Compound	Space group	System	Theory	Result
HfZrCrN3	P3m1	neutral H interstitial (H_i), calculated in a cell of 24 atoms	rSCAN	D(E) averaged from about 0.4 eV below to about 0.4 eV above EF 0.283 states/eV per atom; near-EF spin polarization -11.47 %; net spin magnetic moment per cell 8.627 Bohr magnetons; highest spin moment of any atom 2.419 Bohr magnetons
PTaC2	-	atomically thin sheet	GGA-PBE	D(E) averaged from about 0.4 eV below to about 0.4 eV above EF 0.304 states/eV per atom
Ti2CN	R-3m	O substitutional on C (OC), 14.3% O substitution	GGA-PBE	D(E) averaged from about 0.4 eV below to about 0.4 eV above EF 0.340 states/eV per atom
Na2CdPb	F-43m	Bi substitutional on Cd (BiCd), 1 in every 8 substituted	SCAN	D(E) averaged from about 0.4 eV below to about 0.4 eV above EF 0.216 states/eV per atom
ordered W0.5Mo0.5Al5	P312	neutral vacancy on the Al sublattice (VAl) (site 2 of 5), calculated in a cell of 36 atoms	GGA-PBE	D(E) averaged from about 0.4 eV below to about 0.4 eV above EF 0.281 states/eV per atom
Li3Pb	Fm-3m	neutral vacancy on the Li sublattice (VLi) (next to 4 Li and 4 Pb), calculated in a cell of 32 atoms	r²SCAN	D(E) averaged from about 0.4 eV below to about 0.4 eV above EF 0.324 states/eV per atom
LaSb2As3	Amm2	Sn substitutional on As (SnAs) (next to 6 Sb), +1.5% biaxial strain in the (10-10) plane (indexed on the ordered cell), 16.7% Sn doping	LDA	D(E) averaged from about 0.4 eV below to about 0.4 eV above EF 0.477 states/eV per atom
TaSiAs	P4/nmm	neutral vacancy on the As sublattice (VAs), +1% biaxial strain in the (001) plane, 24-atom supercell	GGA-PBEsol	D(E) averaged from about 0.4 eV below to about 0.4 eV above EF 0.301 states/eV per atom